Calculated properties

| Formula | Space group | System | Functional | Remark | Result |
|---|---|---|---|---|---|
| WVS2Se2 | P3m1 | - | HSE06+D3(BJ) | - | largest on-site spin moment 1.143 μ_B |
| Zr2FePt9 | P4/mmm | Hf substituting for Zr, 1 in 4 | PBEsol | not the ground state | a-axis length 3.960 angstrom; c 11.81 angstrom; average bond length at the dopant site (12 nearest neighbors) 2.810 angstrom; volume change per atom -0.143 % |
| Ir$_2$Rh (001) surface | I4$_1$/amd | 11.4 Å film | optB88-vdW | doubtful: it includes the strain energy of another functional's geometry | surface energy per unit area 2.91 J/m2 |
| IrIn$_3$ (110) surface | Pnma | 5.5 Å film | vdW-DF-C09 | - | work function φ 4.23 eV |
| Zr$_3$In | P6$_3$/mmc | substitutional Tl impurity at the In site (TlIn) (site 2 of 2), 1 in 8 | SOGGA11 | doubtful: it includes the strain energy of another functional's geometry | ΔE$_{sub}$ 0.25 eV |
| In8Al | I4/mmm | (100) surface, 5.1 Å film | HISS | - | work function φ 4.23 eV |
| MoAl$_4$ (100) surface | I4/m | 13.1 Å film | HSE06 | - | DOS within ~0.2 eV of E$_F$ 0.295 states/eV per atom |
| Co$_2$Ni$_2$Cu (10$\bar{1}$0) surface | P$\bar{3}$m1 | 8.5 Å film | PBEsol | - | magnetization M 0.92 Bohr magnetons per atom |
| NbPdSi | Pnma | substitutional Ni impurity at the Pd site (NiPd), 1 in 8 | r2SCAN | - | DOS within ~0.4 eV of E$_F$ 0.535 states/eV per atom |
| Y$_2$Pt$_9$Ag | P4/mmm | neutral Y-site vacancy (VY), 24-atom cell, from the pure elements | r2SCAN | - | formation energy E$_f$ 5.70 eV |
| Si4C3Ge | Amm2 | P substituting for Ge, 1 in 4 | PET-OMat-S (machine-learned potential) | - | ΔE$_{sub}$ -1.49 eV |
| Co$_2$Au$_{10}$In$_3$Sn | Cm | - | PET-OMat-S (machine-learned potential) | - | formation energy -0.01 eV/atom |